Calculated properties

Within r²SCAN, Ti₅In₂Ga [I4/mmm, No. 139] is found to have a net magnetization of 0.0 Bohr magnetons per atom.
Within r²SCAN, Ba₄In₂N [I4₁/amd, No. 141] is found to have a net magnetization of 0.1 Bohr magnetons per atom.
LaCo₂SbN [Cmcm, No. 63] was studied in r²SCAN, where its net magnetization equals 0.0 Bohr magnetons per atom.
InAm₂SbO₇ [Imma, No. 74] was studied in r²SCAN, where its net magnetization equals 1.1 Bohr magnetons per atom.